Computed values

PH3/AlN(10-10), clean surface (coverage 1.08 × 10¹⁴ cm⁻², molecular state) was studied in r²SCAN+rVV10, where its min. d(P–Al), adsorbate P to surface Al equals 2.51 angstrom and its largest P-H bond length change upon adsorption equals -0.015 angstrom.

Within scalar-relativistic PBE0, a pair of neutral Sn and Hg atoms in vacuum (lowest state found, head-on (180° c.m. scattering), c.m. energies) (remark: not checked against measurements) is found to have an internuclear separation at closest approach for E = 1000 eV of 0.768 angstrom and an internuclear separation at closest approach for E = 3000 eV of 0.565 angstrom.

(Al + P)-doped rutile TiO2 (8-f.u. cell, Ti sites substituted with 1 Al and 1 P) (energetically most favorable arrangement found, no external stress, P1 space group, axes of the rutile parent cell with a ≤ b, single-domain fixed-cell response at 0 K) was studied in DFT (PBEsol) (remark: the same calculation in r2SCAN+rVV10 missed its lab check; the cell is polar, so this may be a frozen ferroelectric's response; undoped rutile TiO2 comes out much too soft), where its directionally averaged static relative permittivity ε_r equals 44.3, its static ε_r (E ∥ a) equals 36.2, its static ε_r along b equals 45.1 and its c-axis static dielectric constant equals 51.7.

Within RPBE on rescaled r²SCAN geometries, hexagonal Pd2Si [No. 189] (remark: not checked against measurements) is found to have a bulk ballistic conductance per unit area along [0001] at 300 K of 0.475 ×10¹⁵ S/m².

Within optB88-vdW//rev-vdW-DF2, RhCl(CO)2(ads) → Rh(CO)2(ads) + Cl(ads) on the Rh(111) surface (remark: the same calculation in rev-vdW-DF2 missed its lab check) is found to have a reaction barrier measured from the adsorbed reactant of 0.24 eV and an energy of the activated complex relative to the reactant in the gas phase of -3.30 eV.

the aqueous cleavage of the Ga-O bond of Ga(OH)2(H2O)-OGa(OH)2(H2O) (a cluster model of Ga2O3) by OH⁻ (3 further explicit waters, etchant at 1 mol/L, hydrolysis) was studied in PBE0-D3(BJ)/SMD//B3LYP-D4 (remark: this method missed its lab check; includes the metal's uptake of water; the metal may hold too few waters; forms with a further bridge, which can be much lower, were left out), where its ΔG(separated reactants → reactant complex) at 25 °C equals -55.1 kJ mol⁻¹, its Gibbs free energy of activation for Ga–O bond cleavage at 25 °C relative to the separated reactants equals -24.6 kJ mol⁻¹ and its ΔG of the product complex vs. separated reactants (25 °C) equals -43.6 kJ mol⁻¹.

Within r²SCAN ΔSCF, the nearest metal to an H on metal at interstitial H (charge -1) in amorphous InGaZnO4 (cooled at 3 K/ps) (remark: not checked against measurements; a learned potential made the glass; without the cell's charged background, about 0.2 eV higher per unit of positive charge; most sites include a lasting rearrangement of the glass; most sites probably have a lower form) is found to have an In 3d ⟨ΔE_b⟩ over 7 In sites (zero at the mean In binding energy of the film without defects) of -0.10 eV, an In 3d BE shift vs. the defect-free film's In mean (lowest of 7 In sites) of -0.35 eV, an In 3d core-level binding energy shift relative to the In average in the defect-free film (maximum over 7 sites where the atom is In) of 0.55 eV, a Zn 2p ⟨ΔE_b⟩ over 15 Zn sites (zero at the mean Zn binding energy of the film without defects) of -0.05 eV, a Zn 2p BE shift vs. the defect-free film's Zn mean (lowest of 15 Zn sites) of -0.55 eV and a Zn 2p core-level binding energy shift relative to the Zn average in the defect-free film (maximum over 15 sites where the atom is Zn) of 0.21 eV.

Within RPBE//rev-vdW-DF2, CH3CHCH2* → CH3CHCH* + H* on the Si-terminated NbSi2(10-12) surface is found to have a reaction barrier measured from the adsorbed reactant of 0.85 eV and an energy of the activated complex relative to the reactant in the gas phase of 0.62 eV.

A full inhibitor layer of aniline (bound by aniline → C6H6N* + H*, opening a bond of the surface) on methylated amorphous SiO2 with 2.8 × 10¹⁴ Si-CH3/cm² and 1.4 × 10¹⁴ OH/cm² (SiOCH model) (A = 1.45 nm², θ = 4.1 molecules nm⁻²) was studied in ωB97M-V//r²SCAN+rVV10 (remark: r2SCAN+rVV10 missed its lab check on layers' densities and losses; one patch of a glass that a learned potential made; sensitive to the site; the layer with a gap isn't in its best packing; the slab may have a lower form; this layer may not form), where its reaction energy for refilling the vacancy left by the most weakly bound molecule equals -0.67 eV.

Within LDA on PBEsol geometries, oxygen atoms inserted at random interstitial positions in cubic Cu [No. 225] (5.8 defects per 100 lattice sites) is found to have a density of states at the Fermi level of 0.30 states/(eV atom).

2H-MoSe2 (P63/mmc) with V on 12.5% of the Mo sites (2.0×10²¹ cm⁻³) (bulk layered crystal, periodic array of neutral dopants, at the undoped r2SCAN+rVV10 lattice, no spin-orbit coupling) was studied in r²SCAN on r²SCAN+rVV10 geometries (remark: not checked against measurements; one dopant per cell can't show mixed charge states), where its number of valence-band holes per acceptor equals 1.

Within r²SCAN+rVV10, a 6-layer stack of BN in Ab Bc Ab Bc Ab Bc stacking (atomic planes listed from the bottom, A/B/C for anions and a/b/c for cations) (remark: not checked against measurements) is found to have an electrostatic potential offset of layer 2 relative to layer 1 (averaged over each layer's atoms, layers labelled from the bottom) of 139.4 mV, a transferred electron density Δn from layer 1 (lower) to layer 2 (upper) of -3.30 ×10¹² cm⁻², an electrostatic potential offset of layer 3 relative to layer 2 (averaged over each layer's atoms, layers labelled from the bottom) of -114.3 mV, a transferred electron density Δn from layer 2 (lower) to layer 3 (upper) of 3.27 ×10¹² cm⁻², an electrostatic potential offset of layer 4 relative to layer 3 (averaged over each layer's atoms, layers labelled from the bottom) of 117.0 mV and a transferred electron density Δn from layer 3 (lower) to layer 4 (upper) of -3.30 ×10¹² cm⁻².